Within r2SCAN, Hf in solid solution in Ta$_2$N in P$\bar{3}$1m (chemical-potential range limited by precipitation of the pure elements or by vacancies forming spontaneously, without other compounds as competing phases) (remark: this method missed its lab check) is found to have a Q (V_Ta mechanism, equilibrium, Ta-rich, from the most stable site) of 6.24 eV and an activation energy for Ta-vacancy-mediated diffusion at equilibrium under N-rich conditions, referenced to the most stable site of 4.69 eV.
Within optB86b-vdW on r²SCAN geometries, Hf in solid solution in Ta$_2$C in P$\bar{3}$m1 (chemical-potential range limited by precipitation of the pure elements or by vacancies forming spontaneously, without other compounds as competing phases) (remark: the same calculation in r2SCAN missed its lab check) is found to have a Q (V_Ta mechanism, equilibrium, Ta-rich, from the most stable site) of 8.58 eV and an activation energy for Ta-vacancy-mediated diffusion at equilibrium under C-rich conditions, referenced to the most stable site of 7.58 eV.
Dissolved Ge in TaN in P-62m (rich limits set by the pure elements or spontaneous vacancies, ignoring other compounds) was studied in optB86b-vdW on r²SCAN geometries (remark: the same calculation in r2SCAN missed its lab check; may not be converged with the cell's size; this route is in doubt), where its Q (V_Ta mechanism, equilibrium, Ta-rich, from the most stable site) equals 7.22 eV and its activation energy for Ta-vacancy-mediated diffusion at equilibrium under N-rich conditions, referenced to the most stable site equals 4.54 eV.